Calculated properties

[optPBE-vdW] TiN (titanium(III) nitride), (001) biaxial strain, ε = +0.5%: (ρλ)_ab = 6.208 10⁻¹⁶ Ω m², ρ0λ along c = 6.084 10⁻¹⁶ Ω m², strain energy = 0.913 meV per atom, mean in-plane stress (negative in compression) = 3.176 GPa
[AM05] SrCa2N2 in P-3m1: CBM effective mass = 0.26 mₑ
[PBEsol] MgPbHg2S4 in I-42m (remark: without LO-TO splitting): ω_max(Γ) = 324 cm⁻¹
[MS0] Ca3Zn3BiSb2H3 in R3: mean atomic volume = 20.0 Å³/atom
[PBEsol] CuIn2AsSe2 in I-4m2, (001) biaxial strain, ε = +1.5%: strain energy = 2.181 meV per atom, mean in-plane stress (negative in compression) = 0.941 GPa
[MACE-MPA-0 (machine-learned potential)] ZrS2 (zirconium disulphide) in Fd-3m: mean atomic volume = 24.3 Å³/atom
[MACE-MPA-0 (machine-learned potential)] Mg2Hg3S4Te in R3m: bulk elastic modulus = 43 GPa
[r2SCAN+D3(BJ)-ATM] Ca4ClF3At4 in I-42m: ε∞ (isotropic average) = 4.015, static refractive index n(0) averaged over directions = 2.004, Δn (ne − no) = -0.142
[PBEsol] Sr3FeNb2O9 in P-3m1: bulk elastic modulus = 164 GPa
[r2SCAN] CaScTaPt2 in I-4m2: ρ = 10.11 g/cc, average nearest-neighbor distance = 2.788 Å, lattice parameter a = 4.520 Å, length of lattice vector c = 10.55 Å, mean bond length between the Pt site and its 5 nearest neighbours = 2.621 Å
[r2SCAN+rVV10+SOC] W3Ta in Pmm2: mean atomic volume = 16.5 Å³/atom
[r2SCAN] SnPb3SeTe3 in R3m: formation energy from the elements = -0.48 eV/atom
[r2SCAN] ZrVSi in P4/nmm: formation energy from the elements = -0.81 eV/atom
[HSE06+D3(BJ)] FeS (iron monosulfide) in P4/nmm: lowest q = 0 optical phonon frequency ν_opt (minus sign if imaginary) = 271.8 cm⁻¹
[optB86b-vdW] SrCaLa2Pt in P4/mmm: electronic density of states near the Fermi level (within about 0.2 eV) = 1.131 states/eV per atom
[HSE06] PbCd3Se2S2 in C2, sheared by +4.5% between the [001] and [010] axes: calculated band gap = 2.16 eV
[r2SCAN+D3(BJ)] Zn2SnSiN4 in I-4, +2% biaxial strain in the (001) plane: mean atomic volume = 11.8 Å³/atom
[r2SCAN] Ba2CuAuO4 in P4/mmm, (100) biaxial strain, ε = -2% (remark: without LO-TO splitting): ω_max(Γ) = 620 cm⁻¹
[r2SCAN] rhombohedral Ba2BiTaO6, pressure: 10 GPa: mean atomic volume = 14.8 Å³/atom
[r2SCAN] In7P4As2Sb in R3m (remark: without LO-TO splitting): ω_max(Γ) = 325 cm⁻¹
[HSE06] Sc6ZnHg2Al3 in Cmmm: calculated band gap = 0.00 eV
[PBEsol] GaBi (gallium bismide) in Fm-3m: mean atomic volume = 25.5 Å³/atom
[r2SCAN] Sc2MnRu2Sn in P-3m1: net magnetic moment μ = 0.49 μ_B/atom
[PBEsol] SrMg2PtPb in Fmm2: mean atomic volume = 24.8 Å³/atom